Computed values

We ran r2SCAN+rVV10 on CaBi2Sb in P4/mmm and found that its avg. Bader charge (Ca) is 1.38 e, its avg. Bader charge (Bi) is -0.32 e and its avg. Bader charge (Sb) is -0.73 e.
When tetragonal RuCuSn4 in I4/mcm is calculated with DFT (r2SCAN), the avg. Bader charge (Ru) is -0.80 e, the avg. Bader charge (Cu) is -0.03 e and the avg. Bader charge (Sn) is 0.21 e.
When orthorhombic YZrGa3 in Cmcm is calculated with DFT (r2SCAN), the avg. Bader charge (Y) is 1.64 e, the avg. Bader charge (Zr) is 1.36 e and the avg. Bader charge (Ga) is -1.00 e.
We ran r2SCAN+U on rhombohedral RbIn2NpBr6 in R3 and found that its avg. Bader charge (Rb) is 0.86 e, its avg. Bader charge (In) is 0.75 e, its avg. Bader charge (Np) is 1.99 e and its avg. Bader charge (Br) is -0.73 e.
When La3BiN in Pm-3m is calculated with r2SCAN+rVV10, the avg. Bader charge (La) is 1.22 e, the avg. Bader charge (Bi) is -1.81 e and the avg. Bader charge (N) is -1.86 e.
We ran DFT (r2SCAN) on orthorhombic HoRuB4 in Pbam and found that its avg. Bader charge (Ho) is 1.73 e, its avg. Bader charge (Ru) is 0.04 e and its avg. Bader charge (B) is -0.44 e.
When tetragonal IrPdAl2 in P4/mmm is calculated with DFT (r2SCAN), the avg. Bader charge (Ir) is -2.58 e, the avg. Bader charge (Pd) is -1.57 e and the avg. Bader charge (Al) is 2.08 e.
We ran DFT (r2SCAN) on orthorhombic YCuP2 in Fmm2 and found that its avg. Bader charge (Y) is 1.79 e, its avg. Bader charge (Cu) is 0.18 e and its avg. Bader charge (P) is -0.98 e.
We ran DFT (r2SCAN) on monoclinic BiSnF5 in Cm and found that its avg. Bader charge (Bi) is 2.27 e, its avg. Bader charge (Sn) is 1.63 e and its avg. Bader charge (F) is -0.78 e.
We ran DFT (r2SCAN) on orthorhombic Fe4CoIr5 in Pmmm and found that its avg. Bader charge (Fe) is 0.79 e, its avg. Bader charge (Co) is 0.51 e and its avg. Bader charge (Ir) is -0.74 e.
When K4Tl3Cl8 in C2/m is calculated with r2SCAN+rVV10, the avg. Bader charge (K) is 0.84 e, the avg. Bader charge (Tl) is 0.81 e and the avg. Bader charge (Cl) is -0.73 e.
When hexagonal Y3Mg3Ag2Zn in P-62m is calculated with DFT (r2SCAN), the avg. Bader charge (Y) is 1.54 e, the avg. Bader charge (Mg) is 1.20 e, the avg. Bader charge (Ag) is -2.62 e and the avg. Bader charge (Zn) is -2.98 e.